First-principles data

LiCrGe2O6 (space group P21/c) by r²SCANh → C33 182 GPa, C44 66.5 GPa, C66 76.0 GPa
orthorhombic CsPbBr3 (space group Pnma) by r²SCANh → G (polycrystalline average) 7.05 GPa, Young's modulus (isotropic average) 18.8 GPa, ν (polycrystalline) 0.333, C11 29.2 GPa, C12 11.9 GPa, C13 17.5 GPa [lab value: Young's modulus 15.8 GPa]
Tl2SnS3 (space group C2/m), on the r2SCAN+rVV10 structure by r²SCANh → calculated Eg^dir 1.60 eV [lab value: band gap 1.44 eV (monoclinic)]
FeOCl (space group Pmmn) by PBE0 → C33 2.8 GPa, C44 0.6 GPa, C66 54.6 GPa
iron pyrite (FeS2) by MS2 → B0 141 GPa [lab value: bulk modulus 143 GPa (pyrite, from measured single-crystal elastic constants)]
cubic KMnF3 by PBE (remark: in its own antiferromagnetic order) → magnetization M 0.0 μB/atom
pyrophanite (MnTiO3) by LDA (remark: in its own antiferromagnetic order) → magnetization M 0.0 μB/atom
Ca3Cr2Si3O12 (space group Ia-3d) by r²SCAN+U → calculated Eg^dir 3.76 eV